DFT (PBEsol) run on Al2BiNi12Sb (Fmm2), zinc-for-aluminum substitution, 1 in 4 finished: substitution energy = 1.11 eV
SevenNet-0 (machine-learned potential) run on CdSnO3 (Pnma), Ga substituting for Cd, 1 in 8 finished: substitution energy = -0.43 eV
DFT (PBE) run on Li3SbTe4 (P-43m), arsenic-for-tellurium substitution, 1 in 16 finished: substitution energy = 1.67 eV
r2SCAN meta-GGA run on Se4SnZr, indium-for-tin substitution in a sheet, 1 in 6 finished: substitution energy = 0.09 eV